First-principles data

r²SCAN ΔSCF on r²SCAN+rVV10 geometries gives a surface Hf atom (bonded to 4 O and 2 F, and to N of the adsorbate; 1.0 Å below the adsorbate-free surface's top heavy atom) beside intact adsorbed aniline on surface-fluorinated monoclinic HfO2(001) bearing 7.6 bridging fluorine atoms per square nanometer (surface coverage 0.95 nm⁻²) (remark: its lab check passed, but had no case like this; one of several forms of this termination; the surface is metastable, as it has a lower form; its calibration, in a metal, may not carry over; less sure for a transition metal in a compound) an EB(Hf 4f7/2) (adsorbate-free surface E_vac = 0, calibrated to one experimental line) of 22.52 eV.